[SOGGA] Ti3Ta6Mo2W (Immm) (remark: doubtful: it includes the strain energy of another functional's geometry): enthalpy of mixing ΔH_mix from the Immm end members TiTa₂Mo and TiTa₂W = 0.546 meV atom⁻¹